Computed values

Within PBEsol on HSE06 geometries, a B-on-N antisite in c-boron nitride (charge 0, spin 1, about Cs symmetry, nucleus: N with 4 B at 1.55 to 1.58 Å, 2.6 Å from the atom with the most spin, mean of 2 alike) (remark: the ground state is unsure) is found to have an isotropic part of the nitrogen-14 hyperfine tensor of 3.06 MHz, a nitrogen-14 anisotropic hyperfine parameter (A∥ − a)/2 of 1.46 MHz, a ¹⁴N nuclear quadrupole coupling constant of -0.24 MHz and a net unpaired spin inside the atomic Voronoi polyhedron of 0.047 electrons.

The Hf-Ca pair (Hf$_\text{Al}$–Ca$_\text{Al}$) in wurtzite aluminum nitride (charge +1, spin 1/2, about C1 symmetry, nucleus: N with 4 Al at 1.85 to 1.90 Å, 2.76 Å from the atom with the most spin) was studied in hybrid DFT (HSE06), where its isotropic part of the nitrogen-14 hyperfine tensor equals 4.50 MHz, its nitrogen-14 anisotropic hyperfine parameter (A∥ − a)/2 equals 3.79 MHz, its ¹⁴N nuclear quadrupole coupling constant equals -0.08 MHz, its net unpaired spin inside the atomic Voronoi polyhedron equals 0.066 electrons, its N$_s$↑ − N$_s$↓ in the atom's PAW sphere equals 0.003 electrons and its local p-channel spin population (PAW-sphere projection) equals 0.049 electrons.

Within hybrid DFT (HSE06), the W interstitial in wurtzite gallium(III) nitride (charge +1, spin 1/2, about Cs symmetry, nucleus: N with 3 Ga at 1.96 to 2.00 Å and 1 W at 2.15 Å, 2.15 Å from the atom with the most spin, mean of 2 alike) is found to have an isotropic part of the nitrogen-14 hyperfine tensor of 4.09 MHz, a nitrogen-14 anisotropic hyperfine parameter (A∥ − a)/2 of 3.42 MHz, a ¹⁴N nuclear quadrupole coupling constant of -0.91 MHz, an EFG asymmetry parameter η of 0.39, a net unpaired spin inside the atomic Voronoi polyhedron of 0.066 electrons and a N$_s$↑ − N$_s$↓ in the atom's PAW sphere of 0.002 electrons.

Cd incorporated on the Si sublattice in beta-silicon nitride (charge -1, spin 1/2, about Cs symmetry, nucleus: N with 3 Si at 1.72 to 1.74 Å, 2.73 Å from the atom with the most spin, mean of 2 alike) was studied in PBEsol on HSE06 geometries, where its isotropic part of the nitrogen-14 hyperfine tensor equals 0.74 MHz, its nitrogen-14 anisotropic hyperfine parameter (A∥ − a)/2 equals 1.67 MHz, its ¹⁴N nuclear quadrupole coupling constant equals -2.11 MHz and its net unpaired spin inside the atomic Voronoi polyhedron equals 0.028 electrons.